Task: estimate the SevenNet-l3i5 (machine-learned potential) result for iridium cobalt silicide (Ir3CoSi2) in Pmc21 (remark: without LO-TO splitting).
Answer: top optical phonon 405 cm-1

Task: estimate the DFT (r2SCAN) result for the Cl_Br defect in francium manganese bromide (FrMnBr3) in P63/mmc (site fraction 1/18) (remark: not the ground state).
Answer: net spin moment of the cell 30 μB and largest spin moment on one atom 4.601 μB

Q: What does HISS give for the V_La⁰ defect in La-Pd-Ag compound LaPd4Ag2 in I4/mmm (28-atom simulation cell)?
A: The density of states within about 0.4 eV of the Fermi level is 0.241 states/eV per atom.

Task: estimate the DFT (r2SCAN) result for the (11-20) facet of La-Rh-Co compound La6RhCo2 in P-31m (13.9 Å thick).
Answer: density of states within about 0.2 eV of the Fermi level 0.957 states/eV per atom